Computed values

When a neutral Co-on-Ta antisite (Co_Ta) (16-fold site) in hexagonal TaCo in P63/mmc (supercell of 36 atoms) is calculated with r2SCAN+rVV10, the density of electronic states g(E) within roughly 0.4 eV on either side of the Fermi level is 1.066 states/eV per atom.
We ran HSE06 hybrid DFT on a (100) film of Sc5SiSe4 (about 9 Å thick ({310} on the underlying cubic axes), with Te for the outermost Se) and found that its theoretical band gap is 0.00 eV.
When hexagonal perovskite Ba5Nb4O15 is calculated with GGA-PBEsol, the enthalpy of formation is -3.07 eV per atom.
We ran MS1 on monoclinic CaMgNbN3 in C2 and found that its effective mass of electrons is 0.63 m₀.
When a substitutional Sn impurity at the Ge site (Sn_Ge) (site 1 of 5) in monoclinic VMo3Ge5Si3 in Pm (1 in every 10 substituted) is calculated with MACE-MPA-0 (machine-learned potential), the substitutional energy is 0.88 eV.
We ran HSEsol on Rb2MoWBr12 in R-3m and found that its largest local magnetic moment (spin contribution) is 0.960 μB.
We ran PET-MAD-S 1.6 (machine-learned potential) on a neutral Cu-on-Al antisite (Cu_Al) in hexagonal TiCuAl in P-6m2 (vs. pure elements, 36 atoms/cell) and found that its E_f is 0.76 eV.
When monoclinic Cd2Ta2O7 in C2/m is calculated with r2SCAN meta-GGA, the crystallographic density D_x is 6.763 g/cm^3, the mean NN distance is 1.936 Å, the unit-cell edge length a is 6.748 Å, the b is 9.413 Å, the cell length c is 5.489 Å and the β (conventional cell) is 100.2 deg.
We ran HSE12s on a neutral Pd-site vacancy (V_Pd) (site 2 of 2) in orthorhombic Pd3Cu3Sn2 in Pmm2 (supercell of 32 atoms) and found that its density of electronic states g(E) within roughly 0.4 eV on either side of the Fermi level is 0.277 states/eV per atom.
When the (11-20) surface of BaSrNCl in R3m (11.8 Å film) is calculated with r2SCAN meta-GGA, the surface energy is 0.61 J m-2.
When a neutral Ni-on-Au antisite (Ni_Au) (next to 8 Au and 4 Ni) in tetragonal MoNiAu2 in P4mm (supercell of 32 atoms) is calculated with r2SCAN meta-GGA, the mean outward relaxation of the nearest neighbours around the defect is -0.063 Å and the maximum atomic displacement in the host lattice is 0.097 Å.
We ran SCAN+rVV10 on a (100)-oriented surface of monoclinic BaPt2GeBi in P21/m (9.5 Å thin film) and found that its density of electronic states g(E) within roughly 0.2 eV on either side of the Fermi level is 0.485 states/eV per atom.
We ran SevenNet-0 (machine-learned potential) on Ge3Bi10Se2Te21 in Cm (middle pair) (remark: doubtful: it includes the strain energy of another functional's geometry) and found that its pair interaction energy E_int (negative values indicate attraction) is 0.367 eV.
We ran r2SCAN-L on a neutral Ti-on-Hf antisite (Ti_Hf) in rhombohedral HfTi6Sn4 in R-3m (vs. pure elements, 44 atoms/cell) (remark: doubtful: it includes the strain energy of another functional's geometry) and found that its E_f is 0.38 eV.
When Cd substituting for Ga in Pt5GaP in P4/mmm (1 in 4) is calculated with PET-OMat-S (machine-learned potential), the substitutional energy is 0.68 eV.
When Ba2SrAlO in P4/mmm is calculated with GGA-PBEsol, the cell volume per atom is 29.7 Å³/atom.
Measurements on undoped KCl (rock-salt, Fm-3m) find a band gap of 8.5 eV (approximate). When a neutral K-site vacancy (V_K) in KCl (supercell of 32 atoms) is calculated with GGA-PBEsol, the theoretical maximum gap around the Fermi energy is 5.175 eV and the theoretical energy gap between occupied and unoccupied states is 0.000 eV.
When a (10-10)-oriented surface of hexagonal Nb2NiAl3 in P63/mmc (8.9 Å thin film) is calculated with HSE06 hybrid DFT (remark: doubtful: it includes the strain energy of another functional's geometry), the surface energy is 2.28 J m-2.
When monoclinic SbVS4 in C2/m is calculated with HSE06+D3(BJ), the density of electronic states g(E) within roughly 0.2 eV on either side of the Fermi level is 0.071 states/eV per atom, the electron spin polarization in an energy window around E_F is 37.43 % and the largest local magnetic moment (spin contribution) is 1.767 μB.
When a (110)-oriented surface of monoclinic Ni3Te2Se4 in C2/m (7.2 Å thin film) is calculated with HSEsol, the electron work function is 5.48 eV.
When an ultrathin sheet of orthorhombic TaMoSe4 in Pmma (layer count 3) is calculated with rVV10, the cleavage energy E_cl is 0.49 J m-2.
We ran DFT-LDA on a neutral F-site vacancy (V_F) in trigonal TeP2O6F2 in P-3 (supercell of 33 atoms) and found that its total spin moment per cell is 1 μB and its largest local magnetic moment (spin contribution) is 0.220 μB.
When cubic Sc2RuNi in Fm-3m is calculated with PET-OMat-S (machine-learned potential) (remark: without LO-TO splitting), the top zone-centre optical mode is 260 cm^-1.
We ran r2SCAN meta-GGA on Eu2Zn4Si3Ge in Amm2 (remark: doubtful: it includes the strain energy of another functional's geometry) and found that its enthalpy of formation is -0.42 eV per atom.